Calculated properties

According to r2SCAN meta-GGA, Sn3Ge in Pmma has a formation energy from the elements of 0.04 eV atom⁻¹. At the r²SCAN+rVV10 level, PNO<sub>5</sub> in P2<sub>1</sub>/m, No. 11 shows a formation energy from the elements of -1.17 eV atom⁻¹.